First-principles data

* TaN (space group P-6m2), dissolved Ga, rich limits set by the pure elements or spontaneous vacancies, ignoring other compounds: PBEsol on r2SCAN geometries (remark: the same calculation in r2SCAN missed its lab check; may not be converged with the cell's size; this route is in doubt) Ta-rich equilibrium activation enthalpy of diffusion via V_N, with its most stable site as the zero of energy 7.16 eV, activation energy for N-vacancy-mediated diffusion at equilibrium under N-rich conditions, referenced to the most stable site 15.16 eV